First-principles data

Calculations on Se replacing S (4-fold site) in Ir3 S8 [R-3] (on 1 of 24 sublattice sites) with HSE06 (remark: doubtful: the cells may differ in a second way, such as a distortion that only some of them made, so their differences needn't come from the stated change) yield a density of states within about 0.4 eV of the Fermi energy of 0.115 states/eV per atom.

Calculations on a (010) film of As1 Sc1 Te1 (thickness: approx. 8 Å, indexing: ordered cell, substitution: Sb for outermost As) with HSEsol (remark: doubtful: this k-mesh is coarse for a metal) yield a WF of 4.52 eV.

Calculations on Bi4 Mg1 Rh2 [R-3m] with PBEsol yield an elastic constant C<sub>33</sub> of 94.20 GPa, an elastic constant C<sub>44</sub> of 37.73 GPa, a ν<sub>VRH</sub> of 0.366, a longitudinal acoustic velocity (polycrystalline average) of 3.209 km s⁻¹, a S-wave velocity of the polycrystalline material of 1.475 km s⁻¹ and an elastic Debye temperature θ<sub>D</sub> of 171.7 K.

With r2SCAN, we obtain for Se replacing Te in Ge1 Sc2 Te1 [R3m] (on 1 of 7 sublattice sites) a ΔE<sub>sub</sub> of -0.67 eV.

With HSE06, we obtain for B replacing C (site 4 of 4) in ordered Ta<sub>0.875</sub>Nb<sub>0.125</sub>C [P2/m] (on 1 of 16 sublattice sites) a density of states within about 0.4 eV of the Fermi energy of 0.263 states/eV per atom.

With r2SCAN, we obtain for Si substituting for Ge (site 5 of 5) in Sn6CGe5 [P1] (1 in 10) a ΔE<sub>sub</sub> of 0.20 eV.

With LDA, we obtain for the (10-11) surface of Ca3Mg4Y2 [P-3m1] (12.9 Å film) (remark: doubtful: it includes the strain energy of another functional's geometry) a surface energy of 0.85 J/m².

Calculations on Al replacing Cr in Ba1 Cr1 S3 [P6<sub>3</sub>/mmc] (on 1 of 6 sublattice sites) with OFR2 (remark: doubtful: the result may owe much to the strain of another method's geometry) yield a net spin magnetic moment per cell of 7.228 μ_B.

With PBEsol, we obtain for a neutral O interstitial in NaTi2Cl6 [P-31m] (27-atom cell) a calculated largest gap near E<sub>F</sub> of 1.786 eV and a calculated energy separation between the highest filled and lowest empty states of 0.120 eV.

Calculations on Se replacing P (site 3 of 4) in Al3 As2 In1 P2 [R3m] (dopant: Se, 25%) with HSE06 yield a calculated largest gap near E<sub>F</sub> of 0.852 eV and a calculated energy separation between the highest filled and lowest empty states of 0.000 eV.

With HSE06+D3, we obtain for a sheet of SiSe [Cmc21] (1 layer) (remark: doubtful) an energy of cleavage of 0.19 J/m².

With MACE-MPA-0 (machine-learned potential), we obtain for Rb replacing Cs in Ca1 Cd2 Cs2 Te4 [P-1] (on 1 of 8 sublattice sites) a ΔE<sub>sub</sub> of 0.13 eV.

Calculations on Cl substituting for O (10-fold site) in SrUO4 [R-3m] (1 in 16) with PBEsol yield a net spin magnetic moment per cell of 1 μ_B and a maximum site-projected spin moment of 0.246 μ_B.

With MACE-MPA-0 (machine-learned potential), we obtain for O replacing N (next to 1 Hf and 5 Ti) in Hf1 N4 Ti5 Zr2 [Pmm2] (on 1 of 12 sublattice sites) a ΔE<sub>sub</sub> of -1.69 eV.

With WC, we obtain for S replacing N in Mn1 N3 Sr3 [P6<sub>3</sub>/m] (on 1 of 12 sublattice sites) (remark: doubtful: it includes the strain energy of another functional's geometry) a ΔE<sub>sub</sub> of -0.06 eV.

With AM05, we obtain for the (001) O4 Ti1 V1 surface [C2/m] (slab thickness = 12.3 Å) (remark: doubtful: it includes the strain energy of another functional's geometry) a surface energy of 0.74 J/m².

With PBEsol, we obtain for Zr2GaC [R3m] an elastic constant C<sub>13</sub> of 68.26 GPa, an elastic constant C<sub>33</sub> of 237.2 GPa, an elastic constant C<sub>44</sub> of 76.70 GPa, a ν<sub>VRH</sub> of 0.233, a longitudinal acoustic velocity (polycrystalline average) of 6.157 km s⁻¹ and a S-wave velocity of the polycrystalline material of 3.634 km s⁻¹.

Calculations on the (100) surface of YMnGe [P4/nmm] (11.8 Å film) with HSE06 yield a magnetization M of 1.09 μB per atom.

With LDA, we obtain for the (100) Co1 Se2 surface [C2/m] (slab thickness = 8.8 Å) a WF of 5.36 eV.

With PBEsol, we obtain for Ru substituting for Ir in LaIr2CoAl4 [R-3m] (1 in 8) a ΔE<sub>sub</sub> of 0.92 eV.

Calculations on the (100) Mo1 Pt4 Rh4 surface [I4/mmm] (slab thickness = 8.2 Å) with HSE06 yield a density of states within about 0.2 eV of the Fermi energy of 0.818 states/eV per atom.

Calculations on a neutral vacancy on the Pd sublattice (next to 2 Ga, 2 Ge and 7 Pd) in Ga2 Ge1 Pd8 [Immm] (33-atom supercell, referenced to the pure elements) with PBEsol yield a ΔE<sub>f</sub> of 0.81 eV.

Calculations on the (001) Cd2 Mg1 S3 surface [Immm] (slab thickness = 11.3 Å) with HSE06 yield a VBM depth below vacuum of 5.88 eV.

With vdW-DF-cx, we obtain for Lu replacing Y in C1 Ir1 Pd1 Y2 [P4/mmm] (on 1 of 12 sublattice sites) (remark: doubtful: it includes the strain energy of another functional's geometry) a ΔE<sub>sub</sub> of 0.07 eV.